First-principles data

Formula; Case; Functional; Remark; Result
amorphous indium gallium oxide with an atomic In:Ga ratio of 1:1; "O atom (bonded to 2 In and 1 Ga; 3.41 Å from the defect) at interstitial H (charge -1; as a hydroxyl; nearest metals Ga at 2.3 Å, Ga at 2.6 Å, In at 2.6 Å, Ga at 2.7 Å and In at 2.7 Å)"; LAK on r2SCAN geometries; "such values missed their lab check; a learned potential made the glass; metals trap two of the electrons, and in HSE06 such forms are almost never as stable as charge +1; includes a lasting rearrangement of the glass"; quadrupole coupling C_Q of ¹⁷O 2.96 MHz
amorphous InGaZnO4; "O atom (bonded to 1 In, 1 Ga and 1 Zn; 2.95 Å from the defect) at an O vacancy holding one H (charge -1; as H on metal; the missing O was bonded to 1 In, 2 Ga and 1 Zn; nearest metals Zn at 1.9 Å, Ga at 1.9 Å, In at 2.5 Å, Ga at 2.9 Å and Ga at 3.1 Å)"; HSE06 on r2SCAN geometries; "such values missed their lab check; a learned potential made the glass; it may ionize in a larger cell; metals trap two of the electrons, and in HSE06 such forms are almost never as stable as charge +1; includes a lasting rearrangement of the glass"; quadrupole coupling C_Q of ¹⁷O 5.45 MHz
amorphous gallium zinc oxide with an atomic Ga:Zn ratio of 1:1; O atom (bonded to 1 Ga and 2 Zn at 1.85 to 2.02 Å), non-defective cell, melt-quench realization 5; r²SCAN; "such values missed their lab check; a learned potential made the glass"; "quadrupole coupling C_Q of ¹⁷O 2.80 MHz; field-gradient asymmetry η 0.55"
non-crystalline In–Ga–Zn oxide with [In]:[Ga]:[Zn] = 1:1:2; "O atom (bonded to 1 In, 1 Ga and 2 Zn; 3.43 Å from the defect) at interstitial H (charge -1; as a hydroxyl; nearest metals Zn at 2.5 Å, Zn at 2.5 Å, Zn at 2.7 Å, Ga at 2.8 Å and In at 3.1 Å)"; HSE06 on r2SCAN geometries; "such values missed their lab check; a learned potential made the glass; it may ionize in a larger cell; metals trap two of the electrons, and in HSE06 such forms are almost never as stable as charge +1; includes a lasting rearrangement of the glass"; quadrupole coupling C_Q of ¹⁷O 2.92 MHz
amorphous In-Ga-Zn oxide (In:Ga:Zn = 2:3:1); O atom (bonded to 3 In and 1 Ga at 2.11 to 2.22 Å), defect-free, quenched sample 3; HSE06 on r2SCAN geometries; "such values missed their lab check; a learned potential made the glass; the sign means little, as η is near 1"; quadrupole coupling C_Q of ¹⁷O 2.43 MHz
amorphous In-Ga-Zn oxide (In:Ga:Zn = 1:4:1); "O atom (neighbours Ga at 1.84 Å (which has 4 O), Ga at 1.86 Å (4 O), Zn at 2.01 Å (4 O); 2.18 Å from the defect) at an O vacancy (charge +2; the missing O was bonded to 2 Ga and 1 Zn; nearest metals Ga at 2.0 Å, Ga at 2.3 Å, Ga at 2.6 Å, Zn at 2.7 Å and In at 3.4 Å)"; LAK on r2SCAN geometries; "such values missed their lab check; a learned potential made the glass; includes a lasting rearrangement of the glass"; "quadrupole coupling C_Q of ¹⁷O 3.64 MHz; field-gradient asymmetry η 0.20"
amorphous gallium zinc oxide with an atomic Ga:Zn ratio of 5:1; "O atom (bonded to 2 Ga and 1 Zn; 3.47 Å from the defect) at interstitial H (charge +1; as a hydroxyl; nearest metals Ga at 2.4 Å, Ga at 2.4 Å, Ga at 2.6 Å, Zn at 2.7 Å and Zn at 3.1 Å)"; HSE06 on r2SCAN geometries; "such values missed their lab check; a learned potential made the glass"; quadrupole coupling C_Q of ¹⁷O 5.36 MHz
amorphous Ga2O3; "O atom (bonded to 3 Ga; 3.24 Å from the defect) at an O vacancy holding two H (charge +2; as one H on metal and a hydroxyl; the missing O was bonded to 3 Ga; nearest metals Ga at 1.8 Å, Ga at 1.8 Å, Ga at 2.3 Å, Ga at 2.9 Å and Ga at 3.3 Å)"; r²SCAN; "such values missed their lab check; a learned potential made the glass"; "quadrupole coupling C_Q of ¹⁷O 7.30 MHz; field-gradient asymmetry η 0.59"
amorphous indium zinc oxide with an atomic In:Zn ratio of 1:2; O atom (bonded to 1 In and 3 Zn at 1.91 to 2.15 Å), non-defective cell, melt-quench realization 7; HSE06 on r2SCAN geometries; "such values missed their lab check; a learned potential made the glass; the sign means little, as η is near 1"; quadrupole coupling C_Q of ¹⁷O -1.52 MHz
amorphous In-Ga-Zn oxide (In:Ga:Zn = 10:1:1); "O atom (bonded to 3 In; 3.26 Å from the defect) at an O vacancy holding one H (charge +1; as H on metal; the missing O was bonded to 4 In; nearest metals In at 2.1 Å, In at 2.1 Å, In at 2.5 Å, In at 2.9 Å and Zn at 3.7 Å)"; r²SCAN; "such values missed their lab check; a learned potential made the glass"; "quadrupole coupling C_Q of ¹⁷O 4.58 MHz; field-gradient asymmetry η 0.31"
amorphous indium gallium oxide with an atomic In:Ga ratio of 3:1; "O atom (bonded to 3 In and 1 Ga; to 2 In and 1 Ga without the defect; 3.65 Å from the defect) at an O vacancy holding two H (charge +2; as one H on metal and a hydroxyl; the missing O was bonded to 3 In and 1 Ga; nearest metals In at 2.1 Å, Ga at 2.2 Å, In at 2.2 Å, In at 2.5 Å and In at 3.4 Å)"; r²SCAN; "such values missed their lab check; a learned potential made the glass"; "quadrupole coupling C_Q of ¹⁷O -3.08 MHz; field-gradient asymmetry η 0.41"
amorphous In-Zn oxide (In:Zn = 2:1); O atom (bonded to 4 In at 2.08 to 2.31 Å), defect-free, quenched sample 8; r²SCAN; "such values missed their lab check; a learned potential made the glass"; "quadrupole coupling C_Q of ¹⁷O -2.95 MHz; field-gradient asymmetry η 0.31"
non-crystalline In–Ga–Zn oxide with [In]:[Ga]:[Zn] = 2:1:3; "O atom (bonded to 4 Zn; 3.62 Å from the defect) at interstitial H (charge -1; as a hydroxyl; nearest metals Zn at 2.1 Å, Zn at 2.3 Å, Zn at 2.4 Å, In at 2.5 Å and In at 2.7 Å)"; HSE06 on r2SCAN geometries; "such values missed their lab check; a learned potential made the glass; the structure isn't a minimum in HSE06; metals trap two of the electrons, and in HSE06 such forms are almost never as stable as charge +1; includes a lasting rearrangement of the glass"; quadrupole coupling C_Q of ¹⁷O 3.10 MHz
non-crystalline In2O3; "O atom (of a hydroxyl; neighbours In at 2.15 Å (which has 5 O), In at 2.17 Å (5 O), In at 2.52 Å (6 O); H at 0.989 Å; 0.99 Å from the defect) at an O vacancy holding two H (charge +2; as one H on metal and a hydroxyl; the missing O was bonded to 4 In; nearest metals In at 2.0 Å, In at 2.3 Å, In at 2.4 Å, In at 2.9 Å and In at 4.0 Å)"; r²SCAN; "such values missed their lab check; a learned potential made the glass; the sign means little, as η is near 1"; "quadrupole coupling C_Q of ¹⁷O 4.62 MHz; field-gradient asymmetry η 0.79"
amorphous gallium zinc oxide with an atomic Ga:Zn ratio of 2:1; "O atom (bonded to 2 Ga and 1 Zn; to 2 Ga and 2 Zn without the defect; 3.65 Å from the defect) at interstitial H (charge +1; as a hydroxyl; nearest metals Ga at 2.3 Å, Zn at 2.6 Å, Zn at 2.6 Å, Ga at 3.1 Å and Zn at 3.1 Å)"; HSE06 on r2SCAN geometries; "such values missed their lab check; a learned potential made the glass"; quadrupole coupling C_Q of ¹⁷O -4.85 MHz
amorphous indium gallium oxide with an atomic In:Ga ratio of 2:1; "O atom (bonded to 4 In; 3.85 Å from the defect) at interstitial H (charge +1; as a hydroxyl; nearest metals Ga at 2.4 Å, In at 2.6 Å, Ga at 2.8 Å, Ga at 2.9 Å and In at 3.0 Å)"; LAK on r2SCAN geometries; "such values missed their lab check; a learned potential made the glass; the sign means little, as η is near 1"; quadrupole coupling C_Q of ¹⁷O 1.57 MHz
amorphous In-Zn oxide (In:Zn = 5:1); "O atom (bonded to 3 In; 3.22 Å from the defect) at an O vacancy (charge +2; the missing O was bonded to 1 In and 2 Zn; nearest metals Zn at 2.0 Å, Zn at 2.1 Å, In at 2.3 Å, Zn at 3.2 Å and In at 3.6 Å)"; r²SCAN; "such values missed their lab check; a learned potential made the glass"; "quadrupole coupling C_Q of ¹⁷O 3.34 MHz; field-gradient asymmetry η 0.28"
non-crystalline In–Ga–Zn oxide with [In]:[Ga]:[Zn] = 5:1:3; O atom (bonded to 2 In and 1 Ga at 1.85 to 2.20 Å), non-defective cell, melt-quench realization 5; HSE06 on r2SCAN geometries; "such values missed their lab check; a learned potential made the glass"; quadrupole coupling C_Q of ¹⁷O 4.54 MHz
amorphous indium gallium oxide with an atomic In:Ga ratio of 1:5; "O atom (bonded to 3 Ga; to 4 Ga without the defect; 2.93 Å from the defect) at an O vacancy holding two H (charge +2; as one H on metal and a hydroxyl; the missing O was bonded to 3 Ga; nearest metals Ga at 1.8 Å, Ga at 2.1 Å, Ga at 2.1 Å, Ga at 3.1 Å and Ga at 3.6 Å)"; r²SCAN; "such values missed their lab check; a learned potential made the glass"; "quadrupole coupling C_Q of ¹⁷O 5.62 MHz; field-gradient asymmetry η 0.23"
amorphous In-Ga-Zn oxide (In:Ga:Zn = 1:3:6); "O atom (bonded to 2 Ga and 1 Zn; 3.16 Å from the defect) at an O vacancy (charge 0; the missing O was bonded to 2 Ga and 1 Zn; nearest metals Ga at 1.0 Å, Ga at 2.0 Å, Zn at 2.4 Å, Zn at 3.1 Å and Zn at 3.6 Å)"; r²SCAN; "such values missed their lab check; a learned potential made the glass"; "quadrupole coupling C_Q of ¹⁷O 5.16 MHz; field-gradient asymmetry η 0.82"
amorphous In-Zn oxide (In:Zn = 1:1); "O atom (bonded to 2 In and 2 Zn; 2.63 Å from the defect) at interstitial H (charge +1; as a hydroxyl; nearest metals Zn at 2.3 Å, Zn at 2.3 Å, Zn at 2.6 Å, Zn at 2.9 Å and In at 3.0 Å)"; HSE06 on r2SCAN geometries; "such values missed their lab check; a learned potential made the glass"; quadrupole coupling C_Q of ¹⁷O -1.53 MHz
amorphous indium gallium oxide with an atomic In:Ga ratio of 1:2; O atom (bonded to 1 In and 2 Ga at 1.86 to 2.09 Å) (the lower in coupling of 2 such), non-defective cell, melt-quench realization 8; HSE06 on r2SCAN geometries; "such values missed their lab check; a learned potential made the glass"; quadrupole coupling C_Q of ¹⁷O 2.37 MHz
non-crystalline In–Ga–Zn oxide with [In]:[Ga]:[Zn] = 3:2:1; "O atom (bonded to 3 In and 1 Ga; 3.24 Å from the defect) at an O vacancy (charge +2; the missing O was bonded to 3 In; nearest metals In at 2.0 Å, In at 2.3 Å, In at 2.4 Å, Ga at 3.1 Å and Ga at 3.4 Å)"; LAK on r2SCAN geometries; "such values missed their lab check; a learned potential made the glass"; quadrupole coupling C_Q of ¹⁷O 4.98 MHz
non-crystalline In–Ga–Zn oxide with [In]:[Ga]:[Zn] = 4:1:1; "O atom (bonded to 3 In and 1 Ga; 3.18 Å from the defect) at an O vacancy holding one H (charge +1; as H on metal; the missing O was bonded to 3 In; nearest metals In at 2.1 Å, In at 2.2 Å, In at 2.9 Å, In at 3.7 Å and In at 3.7 Å)"; LAK on r2SCAN geometries; "such values missed their lab check; a learned potential made the glass"; quadrupole coupling C_Q of ¹⁷O -2.85 MHz
non-crystalline In–Ga–Zn oxide with [In]:[Ga]:[Zn] = 3:1:2; "O atom (bonded to 1 In, 1 Ga and 2 Zn; 3.32 Å from the defect) at an O vacancy holding one H (charge +1; as H on metal; the missing O was bonded to 1 In and 2 Zn; nearest metals Zn at 1.9 Å, Zn at 2.0 Å, In at 2.1 Å, In at 3.3 Å and Ga at 3.4 Å)"; HSE06 on r2SCAN geometries; "such values missed their lab check; a learned potential made the glass"; quadrupole coupling C_Q of ¹⁷O 1.76 MHz
non-crystalline In–Ga–Zn oxide with [In]:[Ga]:[Zn] = 3:1:1; "O atom (bonded to 2 In and 1 Ga; to 3 In and 1 Ga without the defect; 3.05 Å from the defect) at an O vacancy holding two H (charge +2; as one H on metal and a hydroxyl; the missing O was bonded to 1 In and 2 Ga; nearest metals Ga at 1.9 Å, Ga at 2.2 Å, In at 2.8 Å, In at 3.4 Å and In at 3.5 Å)"; r²SCAN; "such values missed their lab check; a learned potential made the glass"; "quadrupole coupling C_Q of ¹⁷O 3.65 MHz; field-gradient asymmetry η 0.53"
non-crystalline In–Ga–Zn oxide with [In]:[Ga]:[Zn] = 5:1:6; "O atom (bonded to 2 In and 2 Zn; 2.35 Å from the defect) at interstitial H (charge +1; as a hydroxyl; nearest metals In at 2.5 Å, In at 2.6 Å, In at 2.7 Å, Ga at 2.7 Å and Zn at 3.0 Å)"; HSE06 on r2SCAN geometries; "such values missed their lab check; a learned potential made the glass"; quadrupole coupling C_Q of ¹⁷O 3.44 MHz
non-crystalline In–Ga–Zn oxide with [In]:[Ga]:[Zn] = 1:3:2; O atom (bonded to 1 Ga and 3 Zn at 1.89 to 2.00 Å), non-defective cell, melt-quench realization 8; r²SCAN; "such values missed their lab check; a learned potential made the glass"; "quadrupole coupling C_Q of ¹⁷O 1.61 MHz; field-gradient asymmetry η 0.85"
amorphous indium zinc oxide with an atomic In:Zn ratio of 1:5; "O atom (bonded to 2 In and 2 Zn; 3.21 Å from the defect) at an O vacancy (charge +2; the missing O was bonded to 2 In and 2 Zn; nearest metals In at 2.2 Å, Zn at 2.2 Å, In at 2.4 Å, Zn at 2.5 Å and Zn at 3.2 Å)"; r²SCAN; "such values missed their lab check; a learned potential made the glass; the structure isn't a minimum in HSE06"; "quadrupole coupling C_Q of ¹⁷O 4.67 MHz; field-gradient asymmetry η 0.54"
amorphous gallium zinc oxide with an atomic Ga:Zn ratio of 1:5; O atom (bonded to 1 Ga and 3 Zn at 1.82 to 2.12 Å), non-defective cell, melt-quench realization 5; HSE06 on r2SCAN geometries; "such values missed their lab check; a learned potential made the glass"; quadrupole coupling C_Q of ¹⁷O -3.83 MHz
amorphous In-Ga-Zn oxide (In:Ga:Zn = 1:1:4); "O atom (bonded to 1 Ga and 3 Zn; 2.94 Å from the defect) at an O vacancy with one H 2.1 Å away (charge -1; as H on metal; the missing O was bonded to 1 Ga and 2 Zn; the metals nearest to the vacant site are Ga at 1.5 Å, Zn at 1.6 Å, Zn at 1.9 Å, Ga at 3.3 Å and Zn at 3.4 Å)"; LAK on r2SCAN geometries; "such values missed their lab check; a learned potential made the glass; it may ionize in a larger cell; metals trap two of the electrons, and in HSE06 such forms are almost never as stable as charge +1"; quadrupole coupling C_Q of ¹⁷O 2.51 MHz
amorphous indium zinc oxide with an atomic In:Zn ratio of 1:3; "O atom (bonded to 1 In and 3 Zn; 3.05 Å from the defect) at an O vacancy (charge 0; the missing O was bonded to 2 In and 1 Zn; nearest metals In at 2.0 Å, In at 2.1 Å, Zn at 2.6 Å, Zn at 2.8 Å and Zn at 3.4 Å)"; LAK on r2SCAN geometries; "such values missed their lab check; a learned potential made the glass; it may ionize in a larger cell; the sign means little, as η is near 1"; quadrupole coupling C_Q of ¹⁷O 1.68 MHz